Compound & System & Theory & Remark & Ground-state intrinsic atomic orbital (IAO) charge on the oxygen atom [e] \\
\hline
SiO2-covered Si(001) (model #3) & O atom (bonded to 2 Si at 1.63 to 1.65 Å with an angle of 132°; 3.3 Å from the defect's centre; 1.7 Å into the amorphous SiO2 from the interface) at an O vacancy (charge 0; 0.4 Å into the Si from the interface) in a stack & HSE06 & one small model of the interface & -0.91 \\